crystal	symmetry	case	method	remark	static dielectric constant κ	measured
caesium auride	Pm-3m	ε = -2.25% along [111], all other strain components zero	DFT (LDA)	doubtful	10.1	-
lithium metagallate	P41212	fixed LiInO2 cell	DFT-PBEsol	-	10.2	unstrained LiGaO2 (Pna21): static permittivity 8.5 (for longitudinal-wave transducer element)
ZrPCl	P3m1	+1.6% biaxial strain in the (0001) plane	PBE+D3(BJ)	-	21.7	-
actinium(III) chloride	P63/m	-	DFT-r2SCAN	-	7.9	-